reaction CCHCHCHC* → CHCHCHC* + C* on Si-terminated ZrSi2(021) (axes c < a < b) / harmonic transition-state theory on RPBE//rev-vdW-DF2 / log10 kf(200 °C) in s⁻¹: 2.5 / log10 kf(300 °C) in s⁻¹: 4.2 / log10 kf(400 °C) in s⁻¹: 5.5 / log10 of the reverse reaction rate per site in s⁻¹ at unit coverages and 300 °C: 2.9
SiH₂Cl₂(ads) → SiH₂Cl(ads) + Cl(ads) on Ni-terminated δ-Ni₂Si(100) (axes b < a < c) / harmonic transition-state theory on rev-vdW-DF2 (remark: this method missed its lab check on barriers; it probably has a faster way to split) / log10 kf(200 °C) in s⁻¹: 6.9 / log10 kf(300 °C) in s⁻¹: 7.9 / log10 kf(400 °C) in s⁻¹: 8.6 / log10 of the reverse reaction rate per site in s⁻¹ at unit coverages and 300 °C: 3.5 / log10 of the reaction probability per incident gas molecule at 300 °C: 0.0
reaction Al(EtCp)* → Al* + (EtCp)* on Al-terminated RuAl(100) / harmonic transition-state theory on r²SCAN+rVV10//rev-vdW-DF2 (remark: the same calculation in rev-vdW-DF2 missed its lab check on barriers; DFT didn't follow the whole path) / log10 kf(200 °C) in s⁻¹: 3.5 / log10 kf(300 °C) in s⁻¹: 4.9 / log10 kf(400 °C) in s⁻¹: 5.9 / log10 of the reverse reaction rate per site in s⁻¹ at unit coverages and 300 °C: 4.6 / log10 of the reaction probability per incident gas molecule at 300 °C: -2.1
surface reaction hfac(ads) + H₂O(ads) → Hhfac(ads) + OH(ads) on Rh(111), Hhfac: hexafluoroacetylacetone (enol), hfac: hexafluoroacetylacetonate / harmonic transition-state theory on r²SCAN+rVV10//rev-vdW-DF2 (remark: the same calculation in rev-vdW-DF2 missed its lab check on barriers; the saddle is mainly another motion than the bond's breaking; the slab's lower magnetic state isn't used) / log₁₀(k1/s⁻¹), forward step, per site with θ = 1 for each adsorbed reactant, T = 200 °C: 9.7 / log₁₀(k1/s⁻¹), forward step, per site with θ = 1 for each adsorbed reactant, T = 300 °C: 9.9 / log₁₀(k1/s⁻¹), forward step, per site with θ = 1 for each adsorbed reactant, T = 400 °C: 10.0 / log10 of the reverse reaction rate per site in s⁻¹ at unit coverages and 300 °C: 11.2
the reaction MoO2Cl2* → MoOCl2* + O* on Si-terminated tetragonal MoSi2(112) precovered with 16.9 Si per nm², 1.24 nm² cell / harmonic transition-state theory on r²SCAN+rVV10//rev-vdW-DF2 (remark: the same calculation in rev-vdW-DF2 missed its lab check on clean surfaces' barriers; the surface itself rearranges; the layer rearranges into a lower form than its reference; the layer has a lower arrangement that the search missed; the saddle has no imaginary mode on a rigid slab; counts from the reactant's rearranged layer; the top may be too high, as its layer is in a higher form than the reactant's; the saddle is mainly another motion than the bond's breaking; may be too fast, as any rise to the separated fragments isn't counted; further bonds break past the saddle) / log10 kf(200 °C) in s⁻¹: 10.5 / log10 kf(300 °C) in s⁻¹: 10.6 / log10 kf(400 °C) in s⁻¹: 10.7
cleavage of Ir(CH₂CHCH₂)₂* into Ir(CH₂CHCH₂)* and CH₂CHCH₂* on IrSi(011) terminated by Si (axis convention b < a < c) / harmonic transition-state theory on optB88-vdW//rev-vdW-DF2 (remark: the same calculation in rev-vdW-DF2 missed its lab check on barriers; the barrier may be too low, as DFT didn't follow the whole path) / log10 kf(200 °C) in s⁻¹: 10.8 / log10 kf(300 °C) in s⁻¹: 11.4 / log10 kf(400 °C) in s⁻¹: 11.8 / log10 of the reverse reaction rate per site in s⁻¹ at unit coverages and 300 °C: 5.3
*CCCHO + *O → *CCCO + *OH on Ru(101̄5) / harmonic transition-state theory on RPBE//rev-vdW-DF2 / log₁₀(k1/s⁻¹), forward step, per site with θ = 1 for each adsorbed reactant, T = 200 °C: -5.4 / log₁₀(k1/s⁻¹), forward step, per site with θ = 1 for each adsorbed reactant, T = 300 °C: -2.1 / log₁₀(k1/s⁻¹), forward step, per site with θ = 1 for each adsorbed reactant, T = 400 °C: 0.2 / log10 of the reverse reaction rate per site in s⁻¹ at unit coverages and 300 °C: -2.5
H-elimination step cyclo[C(CH₃)CH₂CH₂CH₂CH₂CH₂]* → cyclo[C(CH₃)CH₂CH₂CH₂CH₂CH]* + H* on an Mo(110) slab / harmonic transition-state theory on rev-vdW-DF2 (remark: this method missed its lab check on barriers) / log10 kf(200 °C) in s⁻¹: 12.0 / log10 kf(300 °C) in s⁻¹: 12.2 / log10 kf(400 °C) in s⁻¹: 12.4 / log10 of the reverse reaction rate per site in s⁻¹ at unit coverages and 300 °C: 4.6